DFT results

When non-polar orthorhombic (Pbcn) HfO2 with Sn on 6.25% of the cation sites (clamped to the polar phase's (111) plane at +2% biaxial strain, in its own lowest orientation, one quasi-random Hf30Sn2O64 cell) is calculated with r²SCAN+rVV10, the ECN of Sn is 5.9, the mean bond length of tin atoms is 2.063 Å, the ECN of Hf is 5.8, the mean bond length of hafnium atoms is 2.085 Å, the ECN of O is 2.9 and the mean bond length of oxygen atoms is 2.084 Å.